Simulation summary

low-density a-InGaZnO₄ (ρ = 5.24 g/cm³), O atom (bonded to 2 Ga and 1 Zn; 2.81 Å from the defect) at an O vacancy holding one H (charge -1; as H on metal; the missing O was bonded to 2 In and 1 Zn; nearest metals In at 1.6 Å, In at 1.8 Å, Zn at 2.2 Å, Zn at 2.6 Å and In at 3.4 Å) | LAK on r2SCAN geometries (remark: such values missed their lab check; a learned potential made the glass; metals trap two of the electrons, and in HSE06 such forms are almost never as stable as charge +1; the sign means little, as η is near 1) | NQCC C_Q for ¹⁷O: 4.09 MHz